{"formula": "Si₃H₈* → SiH₃SiH₂SiH₂* + H* on Br-precovered, Si-terminated tetragonal MoSi₂(112) (6.5 Br/nm²)", "case": "1.24 nm² cell", "xc": "optB88-vdW//rev-vdW-DF2", "remark": "the same calculation in rev-vdW-DF2 missed its lab check on clean surfaces' barriers; the surface itself rearranges; the layer has a lower arrangement that the search missed; the layer rearranges into a higher form than its reference, and a lower one may exist", "activation barrier from the adsorbed reactant [eV]": 1.17}
{"formula": "H₂O₂* → 2 OH* step on Ir(111) bearing an adlayer of 2.9 CH₂CHCH₂/nm²", "case": "1.03 nm² cell", "xc": "RPBE//rev-vdW-DF2", "activation barrier from the adsorbed reactant [eV]": 0.37, "reverse activation barrier from the separately adsorbed products [eV]": 2.50}
{"formula": "the reaction HfH(NH2)(Cp)* → HfH(NH2)* + (Cp)* on Hf/N-terminated HfN(100)", "xc": "optB88-vdW//rev-vdW-DF2", "remark": "the same calculation in rev-vdW-DF2 missed its lab check; a much lower path may exist; DFT didn't follow the whole path", "activation barrier from the adsorbed reactant [eV]": 1.43}
{"formula": "*CH₃CH₂CH₂CH₃ → *CH₃CH₂CH₂CH₂ + *H on the Co/Si-terminated CoSi₂(110) facet", "xc": "RPBE//rev-vdW-DF2", "remark": "the reactant is unbound in this method, so this means little", "activation barrier from the adsorbed reactant [eV]": 1.16}
{"formula": "reaction Rh(acac)(cod)* → Rh(cod)* + acac* on Rh(111) precovered with 5.1 O per nm²", "case": "1.57 nm² cell, acac: acetylacetonate, cod: 1,5-cyclooctadiene", "xc": "rev-vdW-DF2", "remark": "this method missed its lab check on clean surfaces' barriers; DFT didn't follow the whole path", "activation barrier from the adsorbed reactant [eV]": 0.36, "energy of the transition state relative to the gas-phase reactant [eV]": -1.52}
{"formula": "surface reaction Mo(CH₂CHCHCH₂)₃_ads → Mo(CH₂CHCHCH₂)₂(CH₂CHCHCH)_ads + H_ads on Mo(110) with 11.4 × 10¹⁴ cm⁻² of preadsorbed O", "case": "1.75 nm² cell", "xc": "optB88-vdW//rev-vdW-DF2", "remark": "the same calculation in rev-vdW-DF2 missed its lab check on clean surfaces' barriers; the layer has a lower arrangement that the search missed; a lower path may have been missed", "activation barrier from the adsorbed reactant [eV]": 0.75}
{"formula": "dissociation of adsorbed HI into adsorbed H and I on Si-terminated NbSi₂(101̄2) precovered with 5.2 I per nm²", "case": "1.53 nm² cell", "xc": "rev-vdW-DF2", "remark": "this method missed its lab check on clean surfaces' barriers; the surface itself rearranges; the saddle is mainly another motion than the bond's breaking", "activation barrier from the adsorbed reactant [eV]": 0.17, "reverse activation barrier from the separately adsorbed products [eV]": 1.28, "energy of the transition state less that on the clean surface, both relative to the gas [eV]": -0.11}
{"formula": "Si₂Cl₆* → SiCl₂SiCl₃* + Cl* on Ni/Si-terminated NiSi(111) with 1.9 EtCp/nm² preadsorbed", "case": "1.54 nm² cell", "xc": "RPBE//rev-vdW-DF2", "remark": "the barrier may be too low, as DFT didn't follow the whole path; the reactant is unbound in this method, so this means little", "activation barrier from the adsorbed reactant [eV]": 0.82}
{"formula": "reaction Ta(NH2)Cp(CO)3* → TaCp(CO)3* + NH2* on N-terminated ε-TaN(10-11)", "xc": "r2SCAN+rVV10//rev-vdW-DF2", "remark": "the same calculation in rev-vdW-DF2 missed its lab check", "activation barrier from the adsorbed reactant [eV]": 0.00}
{"formula": "reaction Hf(N(CH3)2)3(Cp)* → Hf(cyclo[CCHCHCHCH])(N(CH3)2)3* + H* on Si-terminated HfSi(210) (axes b < c < a)", "xc": "rev-vdW-DF2", "remark": "this method missed its lab check", "activation barrier from the adsorbed reactant [eV]": 0.72, "energy of the transition state relative to the gas-phase reactant [eV]": -0.90}
{"formula": "the reaction cyclo[CH(SiCl3)CHCHCHCH]* → (Cp)* + SiCl3* on Si/Ti-terminated C54-TiSi2(131) (axes a < b < c)", "xc": "RPBE//rev-vdW-DF2", "activation barrier from the adsorbed reactant [eV]": 0.31, "energy of the transition state relative to the gas-phase reactant [eV]": 0.12}
{"formula": "dissociation of adsorbed Al(CH₃)₂Cl into adsorbed Al(CH₃)Cl and CH₃ on Al/Cu-terminated η2-CuAl(001) (axis setting b < c < a)", "xc": "RPBE//rev-vdW-DF2", "activation barrier from the adsorbed reactant [eV]": 0.59, "energy of the transition state relative to the gas-phase reactant [eV]": -0.18}
{"formula": "the reaction Ru(C2H5)Cp(CO)2* → Ru(cyclo[CCHCHCHCH])(C2H5)(CO)2* + H* on Ru(10-15) precovered with 8.9 O per nm²", "case": "1.69 nm² cell", "xc": "optB88-vdW//rev-vdW-DF2", "remark": "the same calculation in rev-vdW-DF2 missed its lab check on clean surfaces' barriers; the layer rearranges into a higher form than its reference, and a lower one may exist; the layer has a lower arrangement that the search missed; the search may have missed a lower arrangement of the layer", "activation barrier from the adsorbed reactant [eV]": 0.85}
{"formula": "the reaction Ni(CH2CHCH2)(Cp)* → Ni(Cp)* + CH2CHCH2* on Al/Ni-terminated NiAl(110) precovered with 4.3 C2H5 per nm²", "case": "0.94 nm² cell", "xc": "rev-vdW-DF2", "remark": "this method missed its lab check on clean surfaces' barriers; the layer rearranges into a higher form than its reference, and a lower one may exist; DFT didn't follow the whole path", "activation barrier from the adsorbed reactant [eV]": 1.81, "energy of the transition state relative to the gas-phase reactant [eV]": 1.42}
{"formula": "elementary step Al(C2H5)2(Cp)* -> Al(C₂H₅)₂* + (Cp)* on the Al/Ir-terminated IrAl(110) slab", "xc": "r2SCAN+rVV10//rev-vdW-DF2", "remark": "the same calculation in rev-vdW-DF2 missed its lab check; an adsorbate's ring lies on the surface, and has nearly left its metal", "activation barrier from the adsorbed reactant [eV]": 1.04}
{"formula": "the reaction SiHCl3* → SiHCl2* + Cl* on Si-terminated IrSi(011) (axes b < a < c) precovered with 3.8 PF3 per nm²", "case": "1.57 nm² cell", "xc": "optB88-vdW//rev-vdW-DF2", "remark": "the same calculation in rev-vdW-DF2 missed its lab check on clean surfaces' barriers; a lower path, on which other bonds change too, may exist", "activation barrier from the adsorbed reactant [eV]": 1.28, "energy of the transition state relative to the gas-phase reactant [eV]": 0.78}
{"formula": "WF₆* → WF₅* + F* on Cl-precovered, Si-terminated tetragonal WSi₂(112) (6.4 Cl/nm²)", "case": "1.24 nm² cell", "xc": "optB88-vdW//rev-vdW-DF2", "remark": "the same calculation in rev-vdW-DF2 missed its lab check on clean surfaces' barriers; the surface itself rearranges; the layer has a lower arrangement that the search missed; may include a further rebuilding of the surface", "activation barrier from the adsorbed reactant [eV]": 0.56}
{"formula": "surface step cyclo-CH₂CHCHCH₂CHCHCHCH* → cyclo-CCH₂CHCHCHCHCH₂CH* + H* on θ-CuAl₂(101) (Al/Cu termination)", "xc": "r2SCAN+rVV10//rev-vdW-DF2", "remark": "the same calculation in rev-vdW-DF2 missed its lab check; the surface itself rearranges", "activation barrier from the adsorbed reactant [eV]": 1.13}
{"formula": "reaction Al(dmap)(CH3)2* → Al(CH3)2* + dmap* on Ni(111)", "case": "dmap: 1-dimethylamino-2-propoxide", "xc": "rev-vdW-DF2", "remark": "this method missed its lab check; a pose with a barely broken bond is lower; only an estimate, as no saddle converged; further bonds break past the saddle", "activation barrier from the adsorbed reactant [eV]": 1.09}
{"formula": "the reaction RuF5* → RuF4* + F* on Ru/Si-terminated CsCl-type RuSi(110) precovered with 3.1 N(CH3)2 per nm²", "case": "0.97 nm² cell", "xc": "RPBE//rev-vdW-DF2", "remark": "an adsorbed state may be short-lived; the saddle has no imaginary mode on a rigid slab", "activation barrier from the adsorbed reactant [eV]": 0.31}
{"formula": "surface reaction Ti(CH₃)Cl₃* → Ti(CH₂)Cl₃* + H* on aluminum-terminated Al₃Ti(110) precovered with 5.7 C₂H₅/nm²", "case": "1.4 nm² cell", "xc": "rev-vdW-DF2", "remark": "this method missed its lab check on clean surfaces' barriers; an adsorbed state may be short-lived; the layer rearranges into a higher form than its reference, and a lower one may exist; a lower path may have been missed", "activation barrier from the adsorbed reactant [eV]": 2.06}
{"formula": "reaction Rh(CH2CHCH2)(CO)2* → Rh(CO)2* + CH2CHCH2* on Si-terminated MnP-type RhSi(011) (axes b < a < c) precovered with 12.6 H per nm²", "case": "1.58 nm² cell", "xc": "r2SCAN+rVV10//rev-vdW-DF2", "remark": "the same calculation in rev-vdW-DF2 missed its lab check on clean surfaces' barriers; the layer rearranges into a higher form than its reference, and a lower one may exist; the surface itself rearranges; only an estimate, as no saddle converged", "activation barrier from the adsorbed reactant [eV]": 0.59}
{"formula": "reaction Pt(CO)* → Pt* + CO* on Si-terminated PtSi(011) (axes b < a < c) precovered with 12.7 Pt per nm²", "case": "1.58 nm² cell", "xc": "r2SCAN+rVV10//rev-vdW-DF2", "remark": "the same calculation in rev-vdW-DF2 missed its lab check on clean surfaces' barriers; the surface itself rearranges; the layer rearranges into a lower form than its reference; the layer has a lower arrangement that the search missed; the barrier may be too high, as the path starts above the reactants' lowest state; counts from the reactant's rearranged layer; the top may be too high, as its layer is in a higher form than the reactant's; the layer is metastable", "activation barrier from the adsorbed reactant [eV]": 0.67}
{"formula": "the reaction Al(N(CH3)2)(acac)* → Al(N(CH3)2)* + acac* on Al/Ru-terminated RuAl(110)", "case": "acac: acetylacetonate", "xc": "RPBE//rev-vdW-DF2", "remark": "DFT didn't follow the whole path", "activation barrier from the adsorbed reactant [eV]": 1.48}
{"formula": "the reaction Ta(CH3)3Cl2* → Ta(CH3)2Cl2* + CH3* on Si-terminated TaSi2(10-12) precovered with 3.9 N(CH3)2 per nm²", "case": "1.53 nm² cell", "xc": "optB88-vdW//rev-vdW-DF2", "remark": "the same calculation in rev-vdW-DF2 missed its lab check on clean surfaces' barriers; the layer rearranges into a higher form than its reference, and a lower one may exist; getting through the layer probably has a higher barrier", "activation barrier from the adsorbed reactant [eV]": 2.50, "energy of the transition state relative to the gas-phase reactant [eV]": 1.83}
{"formula": "decomposition of CH₃C(C)NCCHN* to CH₃C(C)NC* + HCN* on AlCl-covered Al/Co-terminated CoAl(110) at 3.3 AlCl/nm²", "case": "0.91 nm² cell", "xc": "optB88-vdW//rev-vdW-DF2", "remark": "the same calculation in rev-vdW-DF2 missed its lab check on clean surfaces' barriers; the barrier may be too high, as the path starts above the reactants' lowest state", "activation barrier from the adsorbed reactant [eV]": 1.37, "reverse activation barrier from the separately adsorbed products [eV]": 2.08, "energy of the transition state less that on the clean surface, both relative to the gas [eV]": -0.05}
{"formula": "the reaction AlH(CH3)2* → AlH(CH3)* + CH3* on Al/Sc-terminated Al3Sc(111) precovered with 8.6 Cl per nm²", "case": "1.16 nm² cell", "xc": "r2SCAN+rVV10//rev-vdW-DF2", "remark": "the same calculation in rev-vdW-DF2 missed its lab check on clean surfaces' barriers", "activation barrier from the adsorbed reactant [eV]": 1.14}
{"formula": "SiFI₃* → SiI₃* + F* on Si-terminated ZrSi₂(021) (c < a < b)", "xc": "r2SCAN+rVV10//rev-vdW-DF2", "remark": "the same calculation in rev-vdW-DF2 missed its lab check; the path may rise further; only an estimate, as no saddle converged; further bonds break past the saddle; the top lies below the separated reactants or products", "activation barrier from the adsorbed reactant [eV]": -0.01, "energy of the transition state relative to the gas-phase reactant [eV]": -0.71}
{"formula": "reaction Ti(CH3)2(NH3)Cp2* → Ti(CH3)2Cp2* + NH3* on N/Ti-terminated TiN(100)", "xc": "optB88-vdW//rev-vdW-DF2", "remark": "the same calculation in rev-vdW-DF2 missed its lab check", "activation barrier from the adsorbed reactant [eV]": 0.68}
{"formula": "the reaction SiH3OCH(CH3)2* → SiH2OCH(CH3)2* + H* on Si/Ti-terminated Ti5Si3(0001)", "xc": "rev-vdW-DF2", "remark": "this method missed its lab check; the program warned about an electronic state; the saddle has no imaginary mode on a rigid slab; the barrier may be too low, as DFT didn't follow the whole path; it probably has a faster way to split; the saddle is mainly another motion than the bond's breaking", "activation barrier from the adsorbed reactant [eV]": 0.33}
{"formula": "SiH₃CH₃(ads) → SiH₂CH₃(ads) + H(ads) on Mo₃Si(110) (Si termination, C precoverage 11.1 nm⁻²)", "case": "1.35 nm² cell", "xc": "optB88-vdW//rev-vdW-DF2", "remark": "the same calculation in rev-vdW-DF2 missed its lab check on clean surfaces' barriers; the surface itself rearranges; the layer rearranges into a lower form than its reference; an adsorbed state may be short-lived; it may split as it lands; the layer has a lower arrangement that the search missed; counts from the reactant's rearranged layer; may include a further rebuilding of the surface", "activation barrier from the adsorbed reactant [eV]": 0.56}